First-principles data

PBEsol run on CeIrAlH2 in P63/mmc, neutral Ce-on-Al antisite, 30-atom cell (remark: doubtful) finished: net μ_spin per cell = 0.000 Bohr magnetons
PBEsol run on Ca2NI in P63/mmc, neutral I vacancy, 32-atom cell, from the pure elements finished: E_form = 3.25 eV
r2SCAN run on WMoRu5Ir in Amm2 finished: a = 4.338 Å, cell parameter along the b axis = 5.476 Å, c = 9.473 Å, volumetric mass density = 14.42 g/cm^3, mean nearest-neighbor separation = 2.677 Å, avg. distance from Ir to its 12 NNs = 2.714 Å
HSE06 run on KZrSe2F in P2_1/m, S_{Se} center (5-fold site), site fraction 1/16 finished: computed largest gap near EF = 1.992 eV, computed energy of the lowest unoccupied state relative to the highest occupied state = 1.992 eV
optPBE-vdW run on Lu2Ni2In in P4/mbm (remark: doubtful) finished: electronic DOS in a window of about ±0.2 eV centered on the Fermi energy = 0.628 states/eV per atom
HSE06 run on Au6InBi5 in R32 finished: electronic DOS in a window of about ±0.4 eV centered on the Fermi energy = 0.356 states/eV per atom
r2SCAN+rVV10 run on Ga2Al4P5Se in Cm, close dopant pair finished: pairwise interaction energy ΔE_int (positive = repulsive) = 0.164 eV
PET-OMat-S (machine-learned potential) run on V6TeSe in Pm-3 finished: shear sound speed (polycrystalline) = 3.174 km s⁻¹, θD^el = 436.8 K
LDA run on Tl2Cr2PbO8 in R-3m finished: computed largest gap near EF = 1.991 eV, computed energy of the lowest unoccupied state relative to the highest occupied state = 1.991 eV
rev-vdW-DF2 run on ordered TiPdIn0.5Ga0.5 in P-6m2, Zr_{Ti} center, site fraction 1/12 finished: electronic DOS in a window of about ±0.4 eV centered on the Fermi energy = 0.709 states/eV per atom
PET-OMAD-S (machine-learned potential) run on ordered YCu2Al1.5Ga0.5 in Amm2 finished: bulk modulus B = 87 GPa
TM run on Sr2ZnNAs in P2_1/m, (100) face, slab thickness = 6.5 Å finished: E_vac − E_CBM = 1.83 eV
r2SCAN run on Pd2AuCuSn4 in P-3m1, (10-10) surface, 10.7 Å film finished: mean nearest-neighbor separation = 2.674 Å, distance between the top and bottom atomic planes of the slab = 9.386 Å, shortest interatomic contact = 2.627 Å
r2SCAN run on ThRh2B2C in I4/mmm, (100) surface, 3.8 Å film finished: mean nearest-neighbor separation = 1.871 Å, distance between the top and bottom atomic planes of the slab = 1.924 Å, shortest interatomic contact = 1.504 Å
N12 run on Hf4Zr3N7 in C2/m, neutral O_{i} center, 42 atoms per supercell finished: electronic DOS in a window of about ±0.4 eV centered on the Fermi energy = 0.299 states/eV per atom
r2SCAN+SOC run on SrMgAlSn2 in I-4m2, Ga_{Sn} center, site fraction 1/10 finished: electronic DOS in a window of about ±0.4 eV centered on the Fermi energy = 0.367 states/eV per atom